{"formula": "Ca3Pd2Ga3Ge", "sg": "P-62m", "case": "(10-10) surface plane, 18.8 Å film", "xc": "HSE06 hybrid DFT", "near-Fermi-level density of states (DOS, window half-width ≈ 0.2 eV) [states/eV per atom]": 0.287}
{"formula": "CoPtNi2", "sg": "I-4m2", "case": "(100) surface plane, 5.4 Å film", "xc": "HSE06 hybrid DFT", "remark": "doubtful: the run may have ended in a false, metastable or unconverged electronic or spin state", "near-Fermi-level density of states (DOS, window half-width ≈ 0.2 eV) [states/eV per atom]": 0.305, "spin polarisation in the vicinity of the Fermi level [%]": -20.84, "maximum site-projected spin moment [μ_B]": 2.396}
{"formula": "Hf5Fe4Zn", "sg": "P4/mmm", "case": "(110) surface plane, 8.8 Å film", "xc": "DFT (PBEsol)", "near-Fermi-level density of states (DOS, window half-width ≈ 0.2 eV) [states/eV per atom]": 0.928}
{"formula": "HfCuSiAs", "sg": "P4/nmm", "case": "(100) surface, 5.4 Å film", "xc": "r2SCAN meta-GGA", "near-Fermi-level density of states (DOS, window half-width ≈ 0.2 eV) [states/eV per atom]": 0.685}
{"formula": "KCuFCl2", "sg": "I4/mcm", "case": "(100) surface plane, 3.5 Å film", "xc": "r2SCAN meta-GGA", "remark": "doubtful", "near-Fermi-level density of states (DOS, window half-width ≈ 0.2 eV) [states/eV per atom]": 0.256}
{"formula": "Rh2ZnB", "sg": "Cmcm", "xc": "optPBE-vdW", "near-Fermi-level density of states (DOS, window half-width ≈ 0.2 eV) [states/eV per atom]": 0.351}
{"formula": "MgSc2Pd3", "sg": "P4/mmm", "xc": "r2SCAN meta-GGA", "near-Fermi-level density of states (DOS, window half-width ≈ 0.2 eV) [states/eV per atom]": 0.504}
{"formula": "Mn2Fe3Pd", "sg": "C2/m", "xc": "DFT (PBEsol)", "remark": "doubtful", "near-Fermi-level density of states (DOS, window half-width ≈ 0.2 eV) [states/eV per atom]": 1.154, "spin polarisation in the vicinity of the Fermi level [%]": 0.33, "G_VRH [GPa]": 120.8, "aggregate Young's modulus Y (VRH) [GPa]": 295.3, "maximum site-projected spin moment [μ_B]": 2.002, "polycrystalline Poisson's ratio ν (Hill average)": 0.222}
{"formula": "NbWSnS6", "sg": "Cm", "case": "sheet, 2 layers", "xc": "optB86b-vdW", "near-Fermi-level density of states (DOS, window half-width ≈ 0.2 eV) [states/eV per atom]": 0.389}
{"formula": "PdAuIn2", "sg": "Fm-3m", "case": "(110) surface, 4.7 Å film", "xc": "TM", "remark": "doubtful", "near-Fermi-level density of states (DOS, window half-width ≈ 0.2 eV) [states/eV per atom]": 0.353}
{"formula": "Cr2Rh3Pt4", "sg": "C2/m", "case": "(100) surface plane, 8.1 Å film", "xc": "DFT (PBEsol)", "remark": "not the ground state", "near-Fermi-level density of states (DOS, window half-width ≈ 0.2 eV) [states/eV per atom]": 1.301, "spin polarisation in the vicinity of the Fermi level [%]": 33.60, "maximum site-projected spin moment [μ_B]": 2.646}
{"formula": "YSc2ZrSb2", "sg": "I4mm", "case": "(100) surface, 4.2 Å film", "xc": "HSE12s", "near-Fermi-level density of states (DOS, window half-width ≈ 0.2 eV) [states/eV per atom]": 1.380}
{"formula": "Y6Rh5Ga", "sg": "Immm", "case": "(001) surface, 21.7 Å film", "xc": "HSE06 hybrid DFT", "near-Fermi-level density of states (DOS, window half-width ≈ 0.2 eV) [states/eV per atom]": 0.484}
{"formula": "Y5AgIn4", "sg": "P4/mmm", "case": "(101) surface, 10.5 Å film", "xc": "HSE06 hybrid DFT", "near-Fermi-level density of states (DOS, window half-width ≈ 0.2 eV) [states/eV per atom]": 0.641}
{"formula": "SnMoS3Se", "sg": "C2/m", "case": "sheet, 2 layers", "xc": "HSE06 hybrid DFT", "near-Fermi-level density of states (DOS, window half-width ≈ 0.2 eV) [states/eV per atom]": 0.228}
{"formula": "Ti4Pd4Zn", "sg": "I4/mmm", "case": "(001) surface, 7.6 Å film", "xc": "r2SCAN meta-GGA", "near-Fermi-level density of states (DOS, window half-width ≈ 0.2 eV) [states/eV per atom]": 1.043}
{"formula": "RhPt2Ni2Al5", "sg": "P4/mmm", "case": "(110) surface plane, 6.2 Å film", "xc": "r2SCAN meta-GGA", "near-Fermi-level density of states (DOS, window half-width ≈ 0.2 eV) [states/eV per atom]": 0.428}
{"formula": "MgCu5", "sg": "R32", "case": "(10-10) surface plane, 3.9 Å film", "xc": "HSE06 hybrid DFT", "near-Fermi-level density of states (DOS, window half-width ≈ 0.2 eV) [states/eV per atom]": 0.296}
{"formula": "Nb6Ru7", "sg": "R-3m", "case": "(10-11) surface plane, 4.4 Å film", "xc": "r2SCAN meta-GGA", "near-Fermi-level density of states (DOS, window half-width ≈ 0.2 eV) [states/eV per atom]": 0.982}
{"formula": "Rh5Ge3", "case": "(100) film, about 14 Å thick", "xc": "HSE06 hybrid DFT", "near-Fermi-level density of states (DOS, window half-width ≈ 0.2 eV) [states/eV per atom]": 0.419}
{"formula": "LuCuSi", "sg": "P63/mmc", "case": "(11-20) surface, 8.1 Å film", "xc": "DFT (PBEsol)", "remark": "doubtful", "near-Fermi-level density of states (DOS, window half-width ≈ 0.2 eV) [states/eV per atom]": 0.415}
{"formula": "Ti5In2Bi", "sg": "I4/mmm", "case": "(100) surface plane, 6.3 Å film", "xc": "HSE06 hybrid DFT", "near-Fermi-level density of states (DOS, window half-width ≈ 0.2 eV) [states/eV per atom]": 0.780}
{"formula": "HfNbCSn", "sg": "P-3m1", "case": "(11-20) surface plane, 8.2 Å film", "xc": "SG4", "near-Fermi-level density of states (DOS, window half-width ≈ 0.2 eV) [states/eV per atom]": 0.564}
{"formula": "Ir3Rh", "sg": "Pm-3m", "case": "(111) surface plane, 13.2 Å film", "xc": "DFT (PBEsol)", "remark": "doubtful", "near-Fermi-level density of states (DOS, window half-width ≈ 0.2 eV) [states/eV per atom]": 1.126}